Calculations on Hf4Ta5Si6N18 (C2/m) with r2SCAN yield a shear elastic modulus of 98 GPa and an elastic modulus (E) of 232 GPa.